DFT results

We ran ωB97M-V//ωB97X-D3(BJ) on gaseous BeO (name: beryllium monoxide) and found that its beryllium 2s content of the orbital containing the added electron in the relaxed negative ion is 68 %, its oxygen 2p content of the orbital containing the added electron in the relaxed negative ion is 6 %, its residual weight of the relaxed anion's extra-electron orbital after projecting out the occupied free-atom shells is 24 % and its RMS radius of the excess-electron orbital in the relaxed anion is 1.9 Å.